r2SCAN run on double perovskite Ba2InSbO6 finished: magnetic moment per atom = 0.0 μ_B/atom
r2SCAN+rVV10 run on PtPoI in P42/mmc finished: magnetic moment per atom = 0.0 μ_B/atom
r2SCAN run on K2BeSnSb2 in Pm finished: magnetic moment per atom = 0.0 μ_B/atom
r2SCAN run on C15 SrAl2 finished: magnetic moment per atom = 0.0 μ_B/atom
r2SCAN run on Hf3HgB4 in P-6m2 finished: magnetic moment per atom = 0.0 μ_B/atom
r2SCAN+rVV10 run on NaTlRe2O8 in P-3m1 finished: magnetic moment per atom = 0.0 μ_B/atom
r2SCAN run on TmAgSn in P-62m (remark: 4f moments left out) finished: magnetic moment per atom = 0.0 μ_B/atom